We ran PBE+D3(BJ) on SnGeSi2O8 (P1) (remark: doubtful: the cell and its end members may not have kept one structure) and found that its GeSiO₄–SnSiO₄ mixing energy (P21 endmembers as reference) is 9.271 meV atom⁻¹.